Compound; Symmetry; System; Method; Remark; me* [m0]
H4SnN2F2; C2/m; nanosheet, 2-layer stack; vdW-DF-C09; -; 0.41
Sc4AlGaN6; Cmmm; -; WC; doubtful: the gap is so narrow that the bands may be inverted; 0.21